Within RPBE ΔSCF on r2SCAN+rVV10 geometries, a surface Ni atom (bonded to H and 5 Si, and to Si of the adsorbate; 0.2 Å above the adsorbate-free surface's top heavy atom) beside reacted SiH4 (split into SiH3 (on Ni and Si) and H (on Si)) on bare NiSi (010) substrate (Pnma axes, b < a, c) (coverage = 0.89/nm2) (remark: its lab check passed, but had no case like this; the thin slab distorts; the surface is metastable, as it has a lower form; its calibration, in a metal, may not carry over; other products may be lower) is found to have a Ni 2p3/2 binding energy (referenced to the Fermi level, calibrated to one measured line) of 853.15 eV.